methylated a-SiO2 (SiOCH model, 2.8 Si-CH3/nm², 1.4 OH/nm²) after the reaction O-H* + MoF6 → O-MoF5* + HF, H2 adsorbed, 1.45 nm² supercell / transition-state theory on r²SCAN+rVV10 (remark: not checked against measurements; one patch of a glass that a learned potential made; the slab may have a lower form) / log10 of the prefactor of molecular desorption in s⁻¹ at 250 °C: 12.4 / base-10 logarithm of the rate constant for desorption of the intact molecule in s⁻¹ at 150 °C: 12.4 / base-10 logarithm of the rate constant for desorption of the intact molecule in s⁻¹ at 250 °C: 12.4 / base-10 logarithm of the rate constant for desorption of the intact molecule in s⁻¹ at 350 °C: 12.4 / base-10 logarithm of the rate constant for desorption of the intact molecule in s⁻¹ at 450 °C: 12.4